r²SCAN+rVV10 gives the reaction N(g) → N(surface) on N adsorbed on clean RuAl(110), coverage 4.0 nm⁻² (lateral cell area of 1.00 nm²) (remark: this method missed its lab check; r2SCAN+rVV10's magnetism here may be an artefact) a mean differential reaction energy over the range from zero to this coverage of -5.71 eV. r²SCAN+rVV10 gives the reaction HF(g) → HF(surface, split or whole) on fully dehydroxylated, siloxane-bridged α-quartz SiO$_2$(0001) following uptake of 0.7 HF/nm² on the clean surface (lateral cell area of 1.44 nm²) (remark: not checked against measurements; a rebuilt layer, which a real surface needn't reach) a mean differential reaction energy over the range from zero to this coverage of -1.40 eV. HSE06//r²SCAN+rVV10 predicts that the reaction O(surface) + 2 HF(g) → 2 F(surface) + H2O(g) on fluorinated MgO (111) facet (13.1 bridging F/nm² before exchange) that has lost 3.3 O/nm² and gained 2 F for every O lost (lateral cell area of 0.92 nm²) (remark: not checked against measurements; a rebuilt layer, which a real surface needn't reach) has a mean differential reaction energy over the range from zero to this coverage of -1.31 eV and an average reaction energy from 2.2 per nm² to this coverage of -2.26 eV. RPBE//r²SCAN+rVV10 gives the reaction O(surface) + 2 HF(g) → 2 F(surface) + H2O(g) on fluorinated bixbyite In$_2$O$_3$(111), with 3.4 bridging F per nm², after replacing 1.1 O per nm² by 2 F each (lateral cell area of 1.78 nm²) (remark: not checked against measurements) a mean differential reaction energy over the range from zero to this coverage of -0.78 eV and an average reaction energy from 0.6 per nm² to this coverage of -0.59 eV.